Calculated properties

We ran MACE-MPA-0 (machine-learned potential) on Co1 Fe14 Pd1 (I4/mmm, No. 139) and found that its shear modulus (VRH average) is 87.32 GPa, its modulus of elasticity (Hill average) is 227.1 GPa, its C11 is 259.9 GPa, its C12 is 153.3 GPa, its C13 is 153.7 GPa and its C33 is 263.5 GPa.
When silver(II) hexafluoroantimonate (AgSb2F12) (P-1, No. 2) (+1.6% (001) biaxial strain, out-of-plane dimension fixed) is calculated with LDA, the computed E_g is 0.0 eV.